Task: estimate the rev-vdW-DF2 result for an ordered monolayer of the carboxylic acid C19H38O2 (R-COOH → RCOO* + ½ H2, R = octadecyl) on bare (001) face of tetragonal W2N adopting the β-Mo2N structure (3.64 molecules/nm², 2 per cell) (remark: this kind of calculation missed its lab check; such changes were mostly too negative).
Answer: change in work function on coating -1.25 eV

Q: What does HSE06 give for Li on C's site in C in Fd-3m (charge -1, spin 1, about Cs symmetry, nucleus: C with 3 C at 1.47 to 1.50 Å and 1 Li at 1.71 Å, 2.84 Å from the atom with the most spin)?
A: The isotropic ¹³C hyperfine coupling a is 34.0 MHz, the axial ¹³C hyperfine coupling b (A∥ = a + 2b) is 16.4 MHz, the net spin on the atom (in its Voronoi cell) is 0.259 electrons, the net s spin on the atom (in its PAW sphere) is 0.015 electrons and the net p spin on the atom (in its PAW sphere) is 0.174 electrons.

Q: What does HSE06 give for interstitial O near the interfaces of the HfO2/SiO2 stack on Si(001) (0.6 Å into the Si from interface 1, the upper (001) face of Si against SiO2, bonded to 2 Si at charge 0) (remark: one site in one model; shallow levels aren't counted; the defect moves or rebonds away from this site)?
A: The stable charge across the gap of Si is 0.00 e.

Q: What does RPBE give for an isolated gold adatom on the (111) surface of iridium subjected to 1.5% tensile biaxial strain (remark: not checked against measurements)?
A: The hopping diffusion barrier in the easiest direction is 0.146 eV.

Task: estimate the collision-limit rate theory on ωB97M-V//ωB97X-D3(BJ) result for the gas-phase protolysis NiCl2 + CH3CH(CH3)OH → Ni(CH3CH(CH3)O)Cl + HCl (remark: this method missed its lab check on rates; no saddle was found, and the real rate may be far lower).
Answer: log10 of an upper bound on the rate constant in cm³ molecule⁻¹ s⁻¹ (100 °C, high-pressure limit) -16.8, log10 of an upper bound on the rate constant in cm³ molecule⁻¹ s⁻¹ (200 °C, high-pressure limit) -15.2, log10 of an upper bound on the rate constant in cm³ molecule⁻¹ s⁻¹ (300 °C, high-pressure limit) -14.2 and log10 of an upper bound on the rate constant in cm³ molecule⁻¹ s⁻¹ (400 °C, high-pressure limit) -13.4

Q: What does HSE06 give for the complex formed by fluorine replacing oxygen and silicon replacing lanthanum in hexagonal La2O3 in #164 (charge +1, spin 1/2, on the O site with 6 La at a mean 2.73 Å, about C1 symmetry, nucleus: La with 6 O at 2.33 to 2.83 Å and 1 F at 2.73 Å, with the most spin) (remark: this charge is never the stable one; the cell is far too small for this state)?
A: The net spin on the atom (in its Voronoi cell) is 0.147 electrons, the net s spin on the atom (in its PAW sphere) is 0.002 electrons, the net p spin on the atom (in its PAW sphere) is 0.007 electrons, the net d spin on the atom (in its PAW sphere) is 0.055 electrons and the net f spin on the atom (in its PAW sphere) is 0.012 electrons.

Task: estimate the transition-state theory with Eckart tunneling on PBE0-D3(BJ)//ωB97X-D3(BJ) result for the gas-phase protolysis Al(CH3)2Cl + HN(CH3)2 → Al(N(CH3)2)(CH3)Cl + CH4 (remark: the same calculation in ωB97M-V missed its lab check on rates).
Answer: log10 of the rate constant in cm³ molecule⁻¹ s⁻¹ (100 °C, high-pressure limit) -14.9, log10 of the rate constant in cm³ molecule⁻¹ s⁻¹ (200 °C, high-pressure limit) -14.8, log10 of the rate constant in cm³ molecule⁻¹ s⁻¹ (300 °C, high-pressure limit) -14.7 and log10 of the rate constant in cm³ molecule⁻¹ s⁻¹ (400 °C, high-pressure limit) -14.6

Q: What does r²SCAN give for an O atom (bonded to 3 In; 3.19 Å from the defect) at an O vacancy with one H 2.6 Å away (charge -1; as H on metal; the missing O was bonded to 2 In and 1 Ga; the metals nearest to the vacant site are Ga at 1.6 Å, In at 1.9 Å, In at 2.0 Å, Ga at 3.6 Å and In at 3.7 Å) in a-In-Ga-O (cation ratio In:Ga = 1:1) (remark: not checked against measurements; a learned potential made the glass; metals trap two of the electrons, and in HSE06 such forms are almost never as stable as charge +1; without the cell's charged background, about 0.2 eV higher per unit of positive charge; with the core hole its sign may differ)?
A: The initial-state O 1s binding-energy shift (relative to its element's mean in the defect-free film) is -0.02 eV and the initial-state O 1s binding-energy shift (relative to the same atom without the defect) is -0.05 eV.